Calculated properties

crystal, space group, case, method, lowest q = 0 optical phonon frequency ν_opt (minus sign if imaginary) [cm-1]
zinc-blende gallium monoarsenide, No. 216, under uniaxial strain of -0.8% in the [110] direction, LDA, 272.4
γ-TiH, P42/mmc, -2.4% biaxial strain in the (001) plane, r²SCAN, 208.3
VPdNi, No. 44, -, PET-OMat-S (machine-learned potential), 149.6
SnSi3, No. 156, under uniaxial strain of +1.2% in the [1-100] direction, PET-MAD-S 1.6 (machine-learned potential), 81.30